Simulation summary

| compound | space group | functional | square-wire resistivity ρ (w = 8 nm, T = 300 K) [μΩ·cm] |
|---|---|---|---|
| GeNiPt | P4/nmm | GGA-PBEsol | 49.7 |
| P2ThY | P4/mmm | GGA-PBEsol | 26.5 |
| In4K | I4/mmm | GGA-PBEsol | 35.5 |
| CMg2Ti2 | P-3m1 | GGA-PBEsol | 25.3 |
| AgSb3Th2 | P-4m2 | GGA-PBEsol | 76.5 |
| Al2Ge2Yb | P-3m1 | GGA-PBEsol | 34.9 |
| LiSn | P4/mmm | GGA-PBEsol | 10.9 |
| Na2BH4 | P21/m | GGA-PBEsol | 67.3 |